First-principles data

TiPd4 in I4/m, neutral v_Ti, supercell size: 30 atoms, chemical potential limit: Pd-rich
functional: r2SCAN
ΔE_f: 0.77 eV